Simulation summary

## Cu2Ca3O4Br2 (I4/mmm)
rev-vdW-DF2 results
magnetization M: 0.00 μB per atom